Relaxed structures from a DFT study of interstitial Be at the 90° Shockley partial in Si (Fd-3m)

They can include metastable forms and reference structures, such as a clean host or a free molecule. Learned potentials proposed many of the starting structures, and made any amorphous part.

The defect in the dipole's cell (BeSi576, charge -1, net moment 0.9 μB), relaxed in r2SCAN:
577
Lattice="18.8433 -18.9121 -0.0004 21.0148 18.9121 -0.0003 0 0 15.3992" pbc="T T T"
Si 16.43 -13.018 0.029
Si 23.08 -12.991 0.042
Si 18.649 -12.221 0.029
Si 25.252 -12.154 0.039
Si 11.921 -9.871 0.02
Si 7.479 -6.656 0.046
Si 9.708 -5.792 0.042
Si 32.926 6.635 0.032
Si 26.252 9.064 0.005
Si 21.79 9.846 -0.001
Si 28.491 9.86 0.03
Si 15.165 12.18 0.025
Si 21.763 12.205 0.033
Si 17.355 12.968 0.042
Si 23.977 12.996 0.043
Si 21.009 -16.155 0.088
Si 16.515 -15.38 0.056
Si 9.703 -3.376 0.064
Si 31.77 -2.861 0.118
Si 5.079 -2.749 0.099
Si 37.893 -0.41 0.121
Si 35.591 0.352 0.119
Si 35.306 2.713 0.055
Si 8.649 2.9 0.128
Si 30.638 3.41 0.086
Si 4.341 3.569 0.095
Si 30.681 5.814 0.053
Si 17.287 15.308 0.101
Si 23.884 15.355 0.079
Si 19.442 16.152 0.081
Si 4.754 -0.392 0.25
Si 2.5 0.402 0.173
Si 31.156 -0.623 0.529
Si 9.099 0.621 0.526
Si 11.365 0.628 1.425
Si 28.951 -0.641 1.524
Si 15.74 -0.404 1.702
Si 19.883 -3.551 1.845
Si 26.394 -3.605 1.842
Si 13.149 -3.483 1.824
Si 28.603 -2.928 1.83
Si 15.445 -2.749 1.826
Si 22.113 -2.741 1.846
Si 22.347 -0.389 1.812
Si 17.995 0.39 1.775
Si 24.578 0.422 1.799
Si 18.282 2.738 1.828
Si 11.777 2.912 1.786
Si 20.515 3.546 1.848
Si 13.992 3.595 1.809
Si 15.283 -9.853 1.922
Si 21.933 -9.852 1.92
Si 28.516 -9.791 1.875
Si 17.513 -9.067 1.915
Si 10.811 -9.037 1.949
Si 24.129 -9.044 1.916
Si 30.731 -6.781 1.876
Si 17.547 -6.704 1.879
Si 24.143 -6.703 1.882
Si 13.082 -5.864 1.876
Si 19.777 -5.909 1.878
Si 26.347 -5.937 1.866
Si 24.932 2.762 1.862
Si 27.219 3.517 1.885
Si 14.052 5.935 1.851
Si 20.631 5.903 1.878
Si 27.315 5.886 1.908
Si 16.258 6.704 1.869
Si 22.86 6.701 1.891
Si 9.685 6.804 1.866
Si 16.28 9.049 1.905
Si 22.901 9.062 1.922
Si 11.901 9.814 1.875
Si 18.484 9.837 1.92
Si 25.131 9.85 1.935
Si 17.673 -16.156 1.989
Si 19.875 -15.359 1.997
Si 13.077 -13.032 1.961
Si 19.773 -13.004 1.96
Si 15.304 -12.225 1.952
Si 21.972 -12.205 1.959
Si 10.829 -6.631 1.953
Si 32.91 -5.974 1.958
Si 6.325 -5.887 1.977
Si 32.854 -3.64 2.025
Si 6.257 -3.514 2.011
Si 34.991 -2.774 2.004
Si 8.476 -2.65 2.024
Si 38.993 0.396 2.037
Si 31.926 2.672 2.006
Si 5.442 2.77 2.029
Si 34.16 3.507 1.984
Si 7.569 3.665 2.039
Si 7.506 5.997 1.97
Si 29.574 6.643 1.97
Si 29.602 9.04 1.96
Si 18.452 12.186 1.959
Si 25.114 12.219 1.963
Si 20.645 12.998 1.959
Si 20.554 15.355 1.999
Si 22.747 16.15 2.009
Si 1.401 -0.404 2.07
Si 34.576 -0.431 2.111
Si 5.823 0.424 2.195
Si 32.288 0.332 2.319
Si 8.099 -0.311 2.385
Si 12.377 -0.308 3.422
Si 28.012 0.315 3.518
Si 14.667 0.401 3.6
Si 12.029 -2.652 3.74
Si 19.06 -0.406 3.716
Si 25.721 -0.395 3.658
Si 21.302 0.408 3.741
Si 14.996 2.746 3.727
Si 10.775 3.762 3.737
Si 18.63 -9.849 3.846
Si 25.219 -9.821 3.845
Si 14.162 -9.058 3.844
Si 20.844 -9.053 3.842
Si 27.417 -9.044 3.805
Si 14.193 -6.678 3.807
Si 20.873 -6.695 3.808
Si 27.417 -6.724 3.795
Si 29.638 -6.047 3.794
Si 16.444 -5.911 3.8
Si 23.086 -5.888 3.805
Si 29.64 -3.743 3.773
Si 16.545 -3.549 3.76
Si 23.185 -3.532 3.774
Si 18.801 -2.757 3.767
Si 25.405 -2.74 3.761
Si 28.377 2.662 3.771
Si 21.594 2.756 3.775
Si 17.217 3.536 3.754
Si 23.848 3.556 3.791
Si 17.322 5.892 3.79
Si 23.963 5.915 3.817
Si 10.778 6.069 3.78
Si 12.997 6.746 3.781
Si 19.539 6.69 3.806
Si 26.213 6.689 3.836
Si 19.576 9.045 3.839
Si 12.998 9.068 3.804
Si 15.197 9.838 3.835
Si 21.788 9.849 3.848
Si 21.003 -16.154 3.93
Si 16.547 -15.357 3.914
Si 16.448 -12.998 3.882
Si 23.078 -12.992 3.89
Si 18.663 -12.209 3.881
Si 25.251 -12.155 3.889
Si 11.925 -9.859 3.874
Si 7.48 -6.654 3.898
Si 9.71 -5.794 3.891
Si 9.704 -3.377 3.912
Si 5.081 -2.746 3.945
Si 35.348 2.751 3.919
Si 30.712 3.382 3.913
Si 4.337 3.568 3.94
Si 30.707 5.797 3.894
Si 32.941 6.655 3.886
Si 26.253 9.065 3.859
Si 28.492 9.862 3.885
Si 15.167 12.173 3.876
Si 21.762 12.208 3.878
Si 17.346 12.994 3.878
Si 23.976 13 3.889
Si 17.253 15.346 3.92
Si 23.887 15.359 3.926
Si 19.43 16.156 3.923
Si 31.772 -2.877 3.965
Si 37.949 -0.399 3.977
Si 2.489 0.402 3.998
Si 35.686 0.394 3.999
Si 8.649 2.902 3.978
Si 4.747 -0.39 4.085
Si 31.327 -0.597 4.361
Si 9.102 0.624 4.375
Si 11.365 0.629 5.275
Si 29.08 -0.6 5.36
Si 15.735 -0.403 5.554
Si 22.413 -0.388 5.646
Si 17.989 0.391 5.628
Si 24.679 0.404 5.617
Si 11.777 2.913 5.637
Si 28.517 -9.788 5.728
Si 30.734 -6.772 5.733
Si 17.553 -6.697 5.73
Si 24.16 -6.686 5.734
Si 13.083 -5.862 5.728
Si 19.784 -5.903 5.729
Si 26.367 -5.912 5.717
Si 26.431 -3.572 5.691
Si 13.148 -3.481 5.675
Si 19.894 -3.545 5.697
Si 28.65 -2.884 5.678
Si 15.444 -2.749 5.677
Si 22.129 -2.735 5.699
Si 18.278 2.74 5.679
Si 24.968 2.75 5.7
Si 20.51 3.546 5.698
Si 27.269 3.48 5.711
Si 13.991 3.597 5.66
Si 14.051 5.938 5.702
Si 20.628 5.902 5.727
Si 27.334 5.861 5.747
Si 16.259 6.701 5.719
Si 22.856 6.704 5.74
Si 9.684 6.806 5.718
Si 11.901 9.821 5.73
Si 17.698 -16.145 5.844
Si 13.09 -13.02 5.815
Si 19.785 -12.994 5.811
Si 15.316 -12.214 5.804
Si 21.982 -12.196 5.81
Si 15.29 -9.844 5.773
Si 21.943 -9.842 5.772
Si 17.52 -9.06 5.767
Si 10.812 -9.032 5.803
Si 24.139 -9.031 5.767
Si 10.828 -6.628 5.806
Si 32.919 -5.976 5.809
Si 6.324 -5.881 5.824
Si 34.181 3.522 5.84
Si 7.505 5.999 5.821
Si 29.592 6.627 5.811
Si 16.282 9.045 5.754
Si 29.608 9.032 5.807
Si 22.9 9.065 5.769
Si 18.481 9.845 5.763
Si 25.129 9.855 5.782
Si 18.451 12.198 5.794
Si 25.113 12.223 5.81
Si 20.648 12.997 5.805
Si 20.553 15.353 5.837
Si 19.894 -15.349 5.85
Si 32.866 -3.643 5.87
Si 6.258 -3.51 5.858
Si 35.004 -2.767 5.853
Si 8.478 -2.649 5.872
Si 1.438 -0.4 5.917
Si 39.051 0.41 5.882
Si 31.962 2.657 5.862
Si 5.438 2.771 5.877
Si 7.566 3.666 5.889
Si 22.748 16.151 5.852
Si 34.667 -0.414 5.965
Si 5.82 0.425 6.034
Si 8.097 -0.31 6.228
Si 32.4 0.325 6.193
Si 12.372 -0.308 7.273
Si 28.108 0.294 7.414
Si 25.784 -0.389 7.517
Si 14.662 0.402 7.45
Si 27.428 -6.706 7.648
Si 29.66 -3.704 7.637
Si 16.547 -3.547 7.609
Si 23.207 -3.524 7.626
Si 18.805 -2.755 7.615
Si 12.027 -2.651 7.591
Si 25.433 -2.728 7.616
Si 19.078 -0.405 7.554
Si 21.33 0.405 7.569
Si 14.995 2.746 7.577
Si 28.4 2.651 7.627
Si 21.602 2.755 7.615
Si 17.216 3.537 7.605
Si 23.857 3.551 7.621
Si 10.773 3.762 7.587
Si 17.322 5.894 7.642
Si 10.777 6.068 7.63
Si 12.996 6.748 7.632
Si 16.459 -12.989 7.734
Si 23.084 -12.985 7.743
Si 18.673 -12.201 7.732
Si 25.256 -12.148 7.74
Si 11.928 -9.856 7.726
Si 18.636 -9.842 7.697
Si 25.226 -9.812 7.697
Si 14.165 -9.055 7.695
Si 20.851 -9.046 7.692
Si 27.423 -9.03 7.656
Si 7.477 -6.651 7.743
Si 14.195 -6.675 7.658
Si 20.882 -6.688 7.658
Si 29.647 -6.016 7.65
Si 16.446 -5.908 7.65
Si 23.096 -5.879 7.655
Si 9.708 -5.791 7.742
Si 30.719 5.792 7.743
Si 23.965 5.912 7.656
Si 19.538 6.691 7.652
Si 26.216 6.684 7.666
Si 32.949 6.658 7.739
Si 19.577 9.046 7.681
Si 12.998 9.072 7.656
Si 26.254 9.062 7.7
Si 15.201 9.832 7.684
Si 21.789 9.848 7.696
Si 28.49 9.866 7.724
Si 15.178 12.163 7.722
Si 21.765 12.206 7.725
Si 17.357 12.985 7.724
Si 23.978 12.999 7.738
Si 21.011 -16.149 7.785
Si 16.566 -15.348 7.767
Si 9.701 -3.375 7.764
Si 31.804 -2.86 7.81
Si 5.083 -2.746 7.793
Si 38.022 -0.396 7.815
Si 2.518 0.409 7.845
Si 35.791 0.413 7.823
Si 35.373 2.759 7.769
Si 8.646 2.901 7.827
Si 30.735 3.372 7.762
Si 4.343 3.573 7.793
Si 17.276 15.335 7.758
Si 23.889 15.357 7.771
Si 19.449 16.153 7.768
Si 4.765 -0.389 7.934
Si 31.427 -0.564 8.218
Si 9.091 0.622 8.226
Si 11.358 0.628 9.126
Si 29.159 -0.568 9.337
Si 15.74 -0.403 9.398
Si 24.674 0.41 9.45
Si 13.148 -3.481 9.525
Si 19.896 -3.544 9.544
Si 15.444 -2.748 9.526
Si 22.132 -2.734 9.544
Si 22.413 -0.386 9.488
Si 17.996 0.391 9.467
Si 18.283 2.739 9.525
Si 24.956 2.755 9.54
Si 11.775 2.911 9.486
Si 20.517 3.547 9.541
Si 27.244 3.498 9.534
Si 13.99 3.595 9.509
Si 14.052 5.935 9.549
Si 15.292 -9.844 9.625
Si 21.947 -9.837 9.623
Si 28.52 -9.783 9.578
Si 17.522 -9.059 9.617
Si 24.143 -9.023 9.618
Si 30.735 -6.756 9.588
Si 17.554 -6.697 9.58
Si 24.167 -6.677 9.586
Si 13.082 -5.862 9.578
Si 19.785 -5.902 9.578
Si 26.374 -5.895 9.571
Si 26.455 -3.552 9.554
Si 28.681 -2.858 9.563
Si 20.631 5.904 9.574
Si 27.325 5.874 9.585
Si 29.578 6.648 9.638
Si 16.258 6.703 9.572
Si 22.861 6.701 9.585
Si 9.686 6.81 9.568
Si 16.282 9.048 9.608
Si 29.602 9.044 9.647
Si 22.901 9.062 9.617
Si 11.901 9.833 9.581
Si 18.487 9.834 9.609
Si 25.13 9.85 9.629
Si 18.462 12.181 9.636
Si 17.7 -16.146 9.701
Si 19.895 -15.347 9.706
Si 13.098 -13.019 9.667
Si 19.787 -12.992 9.665
Si 15.321 -12.213 9.657
Si 21.984 -12.192 9.662
Si 10.811 -9.032 9.652
Si 10.827 -6.628 9.656
Si 32.932 -5.989 9.655
Si 6.323 -5.884 9.675
Si 32.901 -3.663 9.693
Si 6.253 -3.512 9.71
Si 35.038 -2.789 9.693
Si 8.473 -2.649 9.724
Si 39.104 0.417 9.724
Si 31.985 2.671 9.721
Si 5.441 2.772 9.73
Si 34.203 3.523 9.697
Si 7.568 3.668 9.74
Si 7.508 6.001 9.672
Si 25.112 12.22 9.66
Si 20.655 12.992 9.654
Si 20.567 15.346 9.684
Si 22.758 16.15 9.701
Si 1.471 -0.398 9.761
Si 34.826 -0.425 9.774
Si 5.813 0.425 9.896
Si 32.616 0.37 10.002
Si 8.091 -0.31 10.085
Si 12.375 -0.308 11.121
Si 14.667 0.401 11.297
Si 27.987 0.352 11.253
Si 12.027 -2.65 11.44
Si 31.003 -0.652 11.41
Si 19.069 -0.406 11.398
Si 25.706 -0.373 11.39
Si 21.316 0.408 11.407
Si 14.998 2.745 11.425
Si 10.774 3.761 11.437
Si 18.63 -9.85 11.548
Si 25.227 -9.81 11.547
Si 14.158 -9.062 11.545
Si 20.845 -9.05 11.543
Si 27.424 -9.027 11.506
Si 14.192 -6.68 11.508
Si 20.877 -6.692 11.508
Si 27.428 -6.701 11.499
Si 29.646 -6.008 11.514
Si 16.442 -5.912 11.499
Si 23.09 -5.88 11.505
Si 29.691 -3.69 11.515
Si 16.545 -3.55 11.457
Si 23.197 -3.525 11.476
Si 18.801 -2.757 11.461
Si 25.418 -2.72 11.467
Si 28.336 2.693 11.464
Si 21.601 2.756 11.464
Si 17.219 3.535 11.453
Si 23.856 3.552 11.471
Si 17.324 5.892 11.491
Si 23.965 5.912 11.507
Si 10.779 6.068 11.479
Si 12.999 6.744 11.479
Si 19.54 6.692 11.503
Si 26.216 6.682 11.518
Si 19.577 9.048 11.536
Si 13.002 9.067 11.5
Si 15.2 9.84 11.54
Si 21.79 9.847 11.547
Si 21.01 -16.152 11.639
Si 16.547 -15.366 11.627
Si 16.448 -13.007 11.588
Si 23.084 -12.986 11.593
Si 18.663 -12.21 11.585
Si 25.256 -12.147 11.59
Si 11.923 -9.864 11.576
Si 7.477 -6.655 11.595
Si 9.707 -5.792 11.592
Si 9.701 -3.375 11.614
Si 31.864 -2.864 11.629
Si 5.079 -2.747 11.648
Si 35.358 2.708 11.631
Si 30.655 3.424 11.558
Si 4.342 3.572 11.645
Si 30.69 5.824 11.564
Si 32.932 6.647 11.582
Si 26.253 9.06 11.551
Si 28.491 9.861 11.577
Si 15.177 12.176 11.584
Si 21.763 12.206 11.579
Si 17.371 12.96 11.566
Si 23.977 12.998 11.59
Si 17.303 15.296 11.593
Si 23.884 15.357 11.627
Si 19.465 16.146 11.614
Si 38.09 -0.4 11.652
Si 2.494 0.403 11.722
Si 35.881 0.375 11.677
Si 8.648 2.901 11.678
Si 4.749 -0.39 11.798
Si 9.096 0.622 12.077
Be 32.846 -0.56 12.515
Si 11.363 0.627 12.975
Si 15.741 -0.403 13.247
Si 22.361 -0.388 13.341
Si 28.896 -0.426 13.269
Si 17.997 0.39 13.317
Si 24.599 0.418 13.312
Si 11.777 2.911 13.335
Si 28.52 -9.788 13.425
Si 30.739 -6.78 13.429
Si 17.54 -6.715 13.428
Si 24.166 -6.674 13.434
Si 13.081 -5.862 13.427
Si 19.771 -5.914 13.426
Si 26.374 -5.885 13.419
Si 19.881 -3.554 13.391
Si 13.148 -3.482 13.374
Si 26.458 -3.535 13.396
Si 28.682 -2.799 13.412
Si 15.444 -2.749 13.374
Si 22.112 -2.739 13.391
Si 18.283 2.739 13.375
Si 24.942 2.757 13.401
Si 20.517 3.546 13.392
Si 27.234 3.502 13.41
Si 13.993 3.594 13.358
Si 14.053 5.934 13.399
Si 20.631 5.903 13.425
Si 27.319 5.876 13.447
Si 16.26 6.701 13.421
Si 22.861 6.701 13.436
Si 9.686 6.806 13.415
Si 11.906 9.815 13.426
Si 19.783 -12.997 13.514
Si 15.268 -12.269 13.501
Si 21.981 -12.195 13.512
Si 15.265 -9.883 13.472
Si 21.945 -9.839 13.471
Si 17.499 -9.083 13.465
Si 10.808 -9.034 13.5
Si 24.142 -9.022 13.466
Si 10.826 -6.629 13.505
Si 6.323 -5.885 13.526
Si 32.911 -5.95 13.506
Si 35.108 -2.854 13.544
Si 34.759 -0.542 13.506
Si 31.717 2.646 13.535
Si 34.064 3.38 13.525
Si 34.044 5.797 13.506
Si 7.507 5.998 13.52
Si 29.578 6.634 13.501
Si 16.283 9.046 13.458
Si 29.602 9.035 13.503
Si 22.901 9.062 13.469
Si 18.484 9.84 13.467
Si 25.131 9.85 13.48
Si 18.455 12.191 13.503
Si 25.112 12.219 13.511
Si 20.651 12.993 13.511
Si 20.554 15.347 13.547
Si 17.695 -16.156 13.553
Si 19.891 -15.353 13.556
Si 32.917 -3.602 13.59
Si 6.255 -3.513 13.561
Si 8.475 -2.649 13.574
Si 1.431 -0.404 13.647
Si 39.04 0.398 13.628
Si 5.441 2.77 13.58
Si 7.569 3.665 13.59
Si 22.747 16.148 13.56
Si 31.14 0.333 13.73
Si 5.816 0.423 13.748
Si 8.094 -0.311 13.935
Si 12.378 -0.308 14.971
Si 14.67 0.401 15.148
Si 27.794 0.366 15.187
Si 27.415 -6.722 15.342
Si 29.634 -6.048 15.34
Si 16.44 -5.915 15.348
Si 29.648 -3.742 15.33
Si 16.543 -3.552 15.306
Si 23.172 -3.541 15.32
Si 18.798 -2.759 15.313
Si 12.028 -2.651 15.29
Si 25.388 -2.747 15.313
Si 19.061 -0.408 15.255
Si 25.579 -0.394 15.258
Si 21.302 0.409 15.273
Si 14.999 2.746 15.275
Si 21.595 2.757 15.318
Si 17.22 3.535 15.304
Si 23.848 3.557 15.33
Si 10.775 3.761 15.286
Si 17.325 5.892 15.341
Si 10.779 6.067 15.328
Si 12.999 6.741 15.329
Si 18.621 -9.86 15.394
Si 25.22 -9.82 15.394
Si 14.156 -9.067 15.391
Si 20.836 -9.06 15.39
Si 27.417 -9.043 15.352
Si 14.19 -6.684 15.355
Si 20.864 -6.702 15.355
Si 23.076 -5.894 15.353
Si 28.306 2.688 15.361
Si 23.963 5.916 15.361
Si 19.541 6.691 15.354
Si 26.213 6.689 15.376
Si 19.577 9.047 15.389
Si 13.001 9.062 15.352
Si 15.196 9.842 15.383
